Computed values

Q: What does PET-OMAD-S+D3(BJ) (machine-learned potential) give for an atomically thin sheet of Ga$_{3}$TeSe$_{2}$?
A: The formation energy is -0.33 eV/atom.

Q: What does MACE-MPA-0 (machine-learned potential) give for a neutral cadmium monovacancy (site 1 of 2) in MgCdZnO$_{3}$ (Cm) (36-atom cell, from the pure elements)?
A: The formation energy is 3.42 eV.

Task: estimate the DFT-r2SCAN result for a neutral selenium monovacancy (site 3 of 3) in Mg$_{6}$S$_{2}$Se$_{3}$Te (P3m1) (48-atom cell).
Answer: mean outward shift of the defect site's first shell of neighbours -0.225 Å and largest shift of a host atom 0.311 Å

Q: What does DFT-PBEsol give for K$_{3}$Ca$_{2}$SbO$_{6}$ (Fddd)?
A: The calculated widest gap near the Fermi level is 2.843 eV and the calculated gap between filled and empty levels is 2.843 eV.

Task: estimate the DFT-r2SCAN result for CuAgTi$_{3}$TeP$_{6}$O$_{24}$ (R3) (remark: doubtful).
Answer: mean electron effective mass 5.52 m_e

When bulk RbCl (rock salt, Fm-3m) is measured, the band gap is 8.5 eV (mostly low-temperature values).
Task: estimate the HSE06@PBE result for the RbCl(110) surface (Pm$\bar{3}$m) (11.0 Å film).
Answer: calculated band gap 5.54 eV

Q: What does DFT-PBE give for Li3AgBe4P4 (I4mm)?
A: The formation energy is -0.47 eV/atom.

Q: What does DFT (LDA) give for InGaSTe (Pmn2$_{1}$)?
A: The volume is 24.4 Å³/atom.

Experiment gives LaIr3B2 (P6/mmm) a = 5.543, c = 3.116 Å (CeCo3B2 type).
Q: What does DFT-r2SCAN give for LaIr$_{3}$B$_{2}$ (P6/mmm)?
A: The lattice constant a is 5.570 Å and the lattice constant c is 3.100 Å.

Q: What does HSEsol give for a sheet of WS2?
A: The ionization energy is 6.23 eV.

Q: What does DFT-PBEsol give for a sheet of SnBi2Te4?
A: The calculated widest gap near the Fermi level is 0.689 eV and the calculated gap between filled and empty levels is 0.689 eV.

Task: estimate the MACE-MPA-0 (machine-learned potential) result for TiCrAlC (P$\bar{3}$m1).
Answer: elastic constant C44 118.1 GPa, Poisson's ratio (Hill average) 0.243, longitudinal speed of sound in a polycrystal 8.505 km/s, transverse speed of sound in a polycrystal 4.953 km/s and elastic Debye temperature 706.0 K

Q: What does DFT-PBE give for the Cu$_{3}$In$_{2}$AlO$_{6}$(010) surface (C2/m) (9.6 Å film)?
A: The surface energy is 0.94 J/m2.

Q: What does DFT-PBEsol give for the Ga$_{3}$AlAs$_{3}$Sb(010) surface (Cm) (8.2 Å film)?
A: The calculated band gap is 0.85 eV.

Q: What does GFN1-xTB (tight binding) give for Nb2SSe3 (P-6m2)?
A: The density of states within about 0.4 eV of the Fermi level is 1.061 states/eV per atom.

Q: What does DFT-r2SCAN give for CsK3F4 (Pm-3m)?
A: The formation energy is -2.85 eV/atom.

Q: What does DFT-PBEsol give for Si$_{2}$CGe (R3m) (remark: doubtful)?
A: The density of states within about 0.4 eV of the Fermi level is 0.260 states/eV per atom.

Task: estimate the PET-OMat-S (machine-learned potential) result for Fe$_{4}$CoNi$_{2}$ (R$\bar{3}$m).
Answer: bulk modulus 166 GPa

Q: What does WC give for TiNbO$_{4}$ (Cmmm)?
A: The density of states within about 0.2 eV of the Fermi level is 0.589 states/eV per atom.

Q: What does PW91 give for the (010) surface of CoAg2Cu (C2/m) (6.7 Å film)?
A: The net magnetic moment is 0.44 μB/atom.

Q: What does DFT-r2SCAN give for the marcasite-type CrSb$_{2}$(010) surface (10.3 Å film) (remark: not the ground state)?
A: The work function is 4.88 eV.

Q: What does DFT-r2SCAN give for a neutral oxygen monovacancy (6-fold site) in Ba$_{2}$CaMoO$_{6}$ (I4/m) (30-atom cell) (remark: doubtful: the moment doesn't fit the electron count, so bands are partly filled on this k-mesh)?
A: The net spin moment of the cell is 1.875 μB and the largest spin moment on one atom is 0.459 μB.

Q: What does PET-MAD-S 1.6+D3(BJ) (machine-learned potential) give for In2GaAlP4 (P3m1)?
A: The volume is 22.7 Å³/atom.

Q: What does DFT-PBE give for the (100) surface of Ni2CuSn (Ama2) (4.2 Å film) (remark: doubtful)?
A: The density of states within about 0.2 eV of the Fermi level is 0.632 states/eV per atom.